{"compound": "O diffusing outward at the W(110) surface", "system": "least strongly bound atom of the O adlayer (10.5 nm⁻², 6 per cell), from its lowest-energy site within 2.15 Å below the surface to its lowest-energy adsorption site, other adatoms remaining on the surface", "method": "BEEF-vdW on rescaled rev-vdW-DF2 geometries", "remark": "not checked against measurements; the saddle leads to a state with another adatom moved; not the effective barrier, as the route passes a lower minimum that would trap the atom", "saddle-point energy relative to the initial site, ZPE not included [eV]": -0.01}